Calculated properties

compound & space group & system & functional & substitution energy [eV] \\
\hline
cubic AlN & Fm$\bar{3}$m, No. 225 & Al-site Sb (Sb$_\text{Al}$), 1 in 27 & PBEsol & 8.7 \\